DFT results

NaAg3TiSe4 (P-43m)
functional: HISS
calculated smallest direct gap: 2.857 eV

VTi2SiC4 (P3m1), -1% uniaxial strain along [11-20]
functional: PET-OMat-S (machine-learned potential)
volume: 12 Å³/atom

GeSi5C2 (Amm2), under an applied pressure of 1.5 GPa
functional: HSE
lowest optical phonon at the zone centre (negative if imaginary): 86.03 cm⁻¹

MoSeTe (P63mc)
functional: r²SCAN+rVV10
lowest optical phonon at the zone centre (negative if imaginary): 24.20 cm⁻¹